* single Cu adatom on the Ti(0001) surface: transition-state theory on RPBE with PBEsol's prefactor (remark: the same calculation in r2SCAN+rVV10 missed its lab check on barriers; only a scale, as the barrier is under 3 kT) Γ_hop per path in the easiest direction at 25 °C 7.4e+11 s⁻¹
* a single Ni adatom on Au(111) under 3% of biaxial compression: transition-state theory on RPBE (remark: not checked against measurements; the adatom is metastable, as it's lower once it enters or rearranges the surface; the prefactor is assumed, and may be tenfold off; only a scale, as the barrier is under 3 kT) Γ_hop per path in the easiest direction at 25 °C 1e+12 s⁻¹, Γ_hop per path in the easiest direction at 100 °C 1.8e+12 s⁻¹, Γ_hop per path in the easiest direction at 250 °C 3.8e+12 s⁻¹, Γ_hop per path in the easiest direction at 400 °C 6.2e+12 s⁻¹
* lone Ti atom adsorbed on Cu(100) with both in-plane lattice constants expanded by 3%: transition-state theory on PBEsol with r²SCAN+rVV10's prefactor (remark: not checked against measurements) Γ_hop per path in the easiest direction at 25 °C 650 s⁻¹, Γ_hop per path in the easiest direction at 100 °C 58000 s⁻¹, Γ_hop per path in the easiest direction at 250 °C 9.8e+06 s⁻¹, Γ_hop per path in the easiest direction at 400 °C 1.7e+08 s⁻¹
* a single Ga adatom on monolayer MoSe2: transition-state theory on rev-vdW-DF2 with r²SCAN+rVV10's prefactor (remark: the same calculation in r2SCAN+rVV10 missed its lab check on barriers; only a scale, as the barrier is under 3 kT) Γ_hop per path in the easiest direction at 250 °C 2.1e+11 s⁻¹, Γ_hop per path in the easiest direction at 400 °C 4.1e+11 s⁻¹
* lone Ru atom adsorbed on Ni(111) with both in-plane lattice constants expanded by 1.5%: transition-state theory on r²SCAN+rVV10 with RPBE's prefactor (remark: not checked against measurements) Γ_hop per path in the easiest direction at 25 °C 4.7e+10 s⁻¹, Γ_hop per path in the easiest direction at 100 °C 1e+11 s⁻¹
* Cu/ML-WSe2 (single adatom) at 1.5% biaxial tension: transition-state theory on PBEsol with r²SCAN+rVV10's prefactor (remark: the same calculation in r2SCAN+rVV10 missed its lab check on barriers) Γ_hop per path in the easiest direction at 25 °C 7.1e+07 s⁻¹, Γ_hop per path in the easiest direction at 100 °C 6.7e+08 s⁻¹, Γ_hop per path in the easiest direction at 250 °C 8.8e+09 s⁻¹, Γ_hop per path in the easiest direction at 400 °C 3.7e+10 s⁻¹
* single In adatom on the Al(111) surface: transition-state theory on PBEsol with r²SCAN+rVV10's prefactor (remark: the same calculation in r2SCAN+rVV10 missed its lab check on barriers; only a scale, as the barrier is under 3 kT) Γ_hop per path in the easiest direction at 25 °C 3e+11 s⁻¹, Γ_hop per path in the easiest direction at 100 °C 3.8e+11 s⁻¹, Γ_hop per path in the easiest direction at 250 °C 5e+11 s⁻¹, Γ_hop per path in the easiest direction at 400 °C 5.8e+11 s⁻¹
* single Si adatom on clean TiC(100): transition-state theory on r²SCAN+rVV10 (remark: this method missed its lab check on barriers) Γ_hop per path in the easiest direction at 25 °C 1.3e+08 s⁻¹, Γ_hop per path in the easiest direction at 100 °C 9.3e+08 s⁻¹, Γ_hop per path in the easiest direction at 250 °C 8.7e+09 s⁻¹, Γ_hop per path in the easiest direction at 400 °C 3e+10 s⁻¹
* single S adatom on the adsorbate-free Ti-terminated TiN(111) face: transition-state theory on RPBE with rev-vdW-DF2's prefactor (remark: the same calculation in r2SCAN+rVV10 missed its lab check on barriers; the program warned about an electronic state; the slab's magnetism may be an artefact; only a scale, as the barrier is under 3 kT) Γ_hop per path in the easiest direction at 400 °C 1.3e+11 s⁻¹
* lone titanium adatom on a hexagonal BN monolayer: transition-state theory on r²SCAN+rVV10 (remark: this method missed its lab check on barriers) Γ_hop per path in the easiest direction at 25 °C 2.9e+09 s⁻¹, Γ_hop per path in the easiest direction at 100 °C 1.3e+10 s⁻¹, Γ_hop per path in the easiest direction at 250 °C 7.3e+10 s⁻¹, Γ_hop per path in the easiest direction at 400 °C 1.9e+11 s⁻¹
* a single Pd adatom on θ-TaN(0001), with a full layer of NH in the places of the next N: transition-state theory on rev-vdW-DF2 (remark: the same calculation in r2SCAN+rVV10 missed its lab check on barriers; an idealized termination) Γ_hop per path in the easiest direction at 25 °C 3.4e+10 s⁻¹
* a single Na adatom on Ag(111): transition-state theory on PBEsol with r²SCAN+rVV10's prefactor (remark: the same calculation in r2SCAN+rVV10 missed its lab check on barriers; only a scale, as the barrier is under 3 kT) Γ_hop per path in the easiest direction at 25 °C 6.5e+11 s⁻¹, Γ_hop per path in the easiest direction at 100 °C 7.2e+11 s⁻¹, Γ_hop per path in the easiest direction at 250 °C 8.1e+11 s⁻¹, Γ_hop per path in the easiest direction at 400 °C 8.6e+11 s⁻¹